- Ca2AgGe3 (Fmmm): DFT (r2SCAN) formation energy -0.55 eV per atom
- MnFeZn2 (Cmmm): DFT (r2SCAN) width of hyperbolic range 0.00 eV, mean interband ε2 from 800 to 2500 nm 26